Simulation summary

Within PBEsol, Bi2HgSn2 (P-1) is found to have a lattice constant a of 4.621 Å, a lattice constant b of 5.317 Å, a lattice constant c of 6.586 Å, a density of 10.06 g/cm³, a mean distance to the nearest neighbour of 3.068 Å and a shortest distance between two atoms of 3.065 Å. Sc5Cu2 (C2/c) was studied in r2SCAN, where its lattice constant a equals 8.914 Å, its lattice constant b equals 14.35 Å and its lattice constant c equals 6.239 Å.